Calculated properties

crystal, space group, method, result
orthorhombic Ti₃ZnN, "Cmcm, no. 63", DFT-r2SCAN, average net Bader charge per Ti atom 1.19 e; average net Bader charge per Zn atom -1.59 e; average net Bader charge per N atom -1.97 e
U2CuSb4, P-4m2, DFT-r2SCAN, average net Bader charge per U atom 1.51 e; average net Bader charge per Cu atom -0.32 e; average net Bader charge per Sb atom -0.67 e
Tb2RhSi3, P63/mmc, DFT-r2SCAN, average net Bader charge per Tb atom 1.61 e; average net Bader charge per Rh atom -1.43 e; average net Bader charge per Si atom -0.60 e
tetragonal Pt₆InSb, "P4/mmm, no. 123", DFT-r2SCAN, average net Bader charge per Pt atom -0.37 e; average net Bader charge per In atom 1.13 e; average net Bader charge per Sb atom 1.10 e
monoclinic HgMoO₄, "C2/c, no. 15", DFT-r2SCAN, average net Bader charge per Hg atom 1.18 e; average net Bader charge per Mo atom 2.79 e; average net Bader charge per O atom -0.99 e
Rh2Pt2Zn, C2/m, DFT-r2SCAN, average net Bader charge per Rh atom 0.02 e; average net Bader charge per Pt atom -0.35 e; average net Bader charge per Zn atom 0.65 e
Mg3Ga12Al, P4/mmm, DFT-r2SCAN, average net Bader charge per Mg atom 1.58 e; average net Bader charge per Ga atom -0.45 e; average net Bader charge per Al atom 0.68 e
tetragonal TiNbSi₂As₂, "P4mm, no. 99", DFT-r2SCAN, average net Bader charge per Ti atom 1.40 e; average net Bader charge per Nb atom 1.19 e; average net Bader charge per Si atom -0.47 e; average net Bader charge per As atom -0.82 e
CuZnSb2, P-3m1, DFT-r2SCAN, average net Bader charge per Cu atom -0.04 e; average net Bader charge per Zn atom 0.24 e; average net Bader charge per Sb atom -0.10 e
rhombohedral K₄HgSb₂, "R3̄m, no. 166", r²SCAN+rVV10, average net Bader charge per K atom 0.76 e; average net Bader charge per Hg atom -0.54 e; average net Bader charge per Sb atom -1.25 e
monoclinic LaRhAl₁₁, "C2/m, no. 12", DFT-r2SCAN, average net Bader charge per La atom 1.28 e; average net Bader charge per Rh atom -3.78 e; average net Bader charge per Al atom 0.23 e
YScFe4B4, P4/mmm, DFT-r2SCAN, average net Bader charge per Y atom 1.73 e; average net Bader charge per Sc atom 1.65 e; average net Bader charge per Fe atom 0.12 e; average net Bader charge per B atom -0.96 e